Calculated properties

| formula | symmetry | case | functional | remark | result |
|---|---|---|---|---|---|
| GaAs (F-43m) with Si on 3.12% of the As sites (6.9×10²⁰ cm⁻³) | - | periodic array of neutral dopants, at the undoped r2SCAN lattice, no spin-orbit coupling | TASK on r²SCAN geometries | not checked against measurements | doped-to-undoped band velocity ratio at the Fermi surface, corrected for supercell band folding 1.01; spectral weight retained by the unfolded band at EF 92 %; relative Si weight in the band's Fermi-surface states 4.3 %; fraction of the band on the replaced host atom prior to doping, at the Fermi surface 2.3 % |
| N on O's site in amorphous In-Zn oxide (In:Zn = 2:1) | - | charge -1, as a nitride ion, with N bonded to In at 2.09 Å, In at 2.10 Å, In at 2.11 Å, In at 2.22 Å | DFT (r2SCAN) | a learned potential made the glass | highest harmonic frequency from a partial Hessian of the defect atoms only 721 1/cm; AIM charge q(N) of that atom -1.54 e |
| thermal ALD of Ru on Ru(0001) from Ru(EtCp)2, then O2, then H2 | - | doses: 10 Pa for 2 s then 100 Pa for 10 s then 100 Pa for 10 s, with 5 s purges | a mean-field microkinetic model on optB88-vdW//rev-vdW-DF2 (worse than guessing on published processes) | this model missed its lab check; the model has no sink for the precursor's carbon, so any that stays limits growth; self-limited growth | net number of Ru atoms deposited per unit area per cycle at 200 °C 0.76 atoms/nm²; net number of Ru atoms deposited per unit area per cycle at 300 °C 1.2 atoms/nm²; net number of Ru atoms deposited per unit area per cycle at 400 °C 1.1 atoms/nm² |
| hydroxylated (101) face of α-cristobalite SiO2 with 4.9 OH nm⁻² present as single silanols | - | band of the wag of CH2 bonded to two C (one mode per cell) at the reacting site after the step O-H* + Si(nPr)(OMe)3 → O-Si(nPr)(OMe)2* + MeOH, 1.6 nm² supercell | rev-vdW-DF2 | such values missed their lab check in r2SCAN+rVV10; the product may have lower forms | vibrational frequency in the harmonic approximation 1323 1/cm |
| amorphous In-Ga-Zn oxide (In:Ga:Zn = 2:1:3) | - | In atom (bonded to 4 O and 1 H; to 5 O without the defect; 2.05 Å from the defect) at an O vacancy holding one H (charge -1; as H on metal; the missing O was bonded to 2 In, 1 Ga and 1 Zn; nearest metals In at 2.1 Å, Zn at 2.1 Å, Ga at 2.1 Å, In at 2.2 Å and Zn at 3.3 Å) | DFT (r2SCAN) | such values missed their lab check, which had only other elements; a learned potential made the glass; metals trap two of the electrons, and in HSE06 such forms are almost never as stable as charge +1; includes a lasting rearrangement of the glass | ¹¹⁵In nuclear quadrupole coupling constant (C_Q) -332 MHz; EFG tensor asymmetry 0.12 |
| adatom of tungsten on (321)-oriented b.c.c. tungsten | - | bulk-truncated surface | DFT (r2SCAN) | not checked against measurements; a lower path may exist | effective attempt frequency ν* (Vineyard) for migration across [-111] 11 THz; magnitude of the imaginary frequency at the saddle point, across [-111] 1.5 THz |
| gaseous SiCl2(OSiH3) | - | name: dichloro(siloxo)silicon | r²SCAN-D4//ωB97X-D3(BJ) | not checked against measurements | vertical IE 8.86 eV; adiabatic ionisation potential (AIP) 7.43 eV; electron affinity (vertical) 1.38 eV; adiabatic electron affinity (EA_a) 2.46 eV; vertical electron detachment energy of the anion 3.44 eV |
| a stack of MoSe2, MoSe2 and WSe2 (bottom to top) in AbA BcB CaC stacking | - | sites lettered from the bottom, anions in capitals, strained to a common lattice | optB86b-vdW | not checked against measurements | valence band maximum with respect to the top-surface vacuum level -5.214 eV; EC − E_vac,top -4.178 eV |
| H-Si(111) surface with each top Si atom singly terminated | - | etch step (*Si)SiH(OH)2 + HF(g) → *SiH + SiHF(OH)2(g) (HF breaking the last Si-Si back bond), 1.15 nm² supercell | transition-state theory on HSE06-D3(BJ)//r²SCAN+rVV10 with a ωB97M-V cluster correction | r2SCAN+rVV10 missed its lab check on barriers | log10 of the reaction rate per free site in s⁻¹ from the gas phase at 1 Torr and 25 °C -18.3; log10 of the reaction rate per free site in s⁻¹ from the gas phase at 1 Torr and 250 °C -9.5; log10 of the reaction rate per free site in s⁻¹ from the gas phase at 1 Torr and 600 °C -4.7; log10 of the rate constant in s⁻¹ for reaction from the adsorbed state at 25 °C -14.3; log10 of the rate constant in s⁻¹ for reaction from the adsorbed state at 250 °C -2.9; log10 of the rate constant in s⁻¹ for reaction from the adsorbed state at 600 °C 3.2 |
| CoCl2(10-14) | - | reaction Co* + 2 Cl* + CH3CN(g) → Co vacancy + CoCl2(CH3CN)(g) at a top Co atom (originally bonded to 5 Cl), surface unit cell of 1.49 nm² | r²SCAN+rVV10 | not checked against measurements | overall reaction energy, normalised to the number of atoms removed 1.83 eV |
| La-doped wurtzite Al0.75Sc0.25N with La on 16.7% of cation sites | - | (0001) film, +2% epitaxial strain, one Al28Sc12La8N48 SQS supercell | r²SCAN+rVV10 | this method missed its lab check | high-frequency relative permittivity ε∞ perpendicular to c 5.70; electronic dielectric constant along [0001] 5.81 |
| HNEt2 adsorbed on TiN(111), with a full layer of NH in the places of the next N | - | molecularly adsorbed at 1.08 per nm² | r²SCAN+rVV10 | an idealized termination | adsorption-induced deformation energy of the surface 0.02 eV; adsorbate preparation energy 0.01 eV; interaction energy between the deformed adsorbate and the deformed surface -0.55 eV; nonlocal dispersion component of E_ads -0.37 eV |
| an O vacancy near the interface of amorphous HfO2 on monolayer MoS2 | - | 1.1 Å into the amorphous HfO2 from interface 1, total charge +2, reaction: H in the O vacancy + H on a nearby anion → the vacancy + H2 | r²SCAN+rVV10 | one path at one site in one model; may include a change elsewhere in the stack; the reactants have a lower arrangement; only H's modes are counted; not checked against measurements | ZPE correction to Ea,fwd with ordinary hydrogen (protium) -0.125 eV; ZPE(TS) − ZPE(initial state), D isotope -0.089 eV; ΔE_ZPE,rev (H) -0.065 eV; ΔE_ZPE,rev (D) -0.046 eV; ΔZPE of reaction for H -0.060 eV; reaction-energy shift from zero-point motion for ²H -0.043 eV |
| gas-phase reaction BiH2(OEt) → BiH + EtOH | - | - | transition-state theory on ωB97M(2)//PBE0-D3(BJ) | not checked against measurements; the products need a change of spin | log10 k∞ (s⁻¹) at 200 °C -3.3; log10 k∞ (s⁻¹) at 300 °C -0.4; log10 k∞ (s⁻¹) at 400 °C 1.7 |
| GaSb | F-43m, cubic | ISF lying in the (111) plane, 3% out-of-plane tensile strain, with work against the resulting constant stress counted in the energy, periodic array with 51 Å spacing | HSE06 on r²SCAN geometries | not checked against measurements | calculated reference band gap, defect-free bulk 0.446 eV |
| CH3NC(CH3)(O)NCH3* → Me-amd* + O* on the Ir(111) surface | - | Me-amd: N,N'-dimethylacetamidinate | r²SCAN+rVV10//rev-vdW-DF2 | the same calculation in rev-vdW-DF2 missed its lab check | activation energy from the adsorbed reactant 0.44 eV |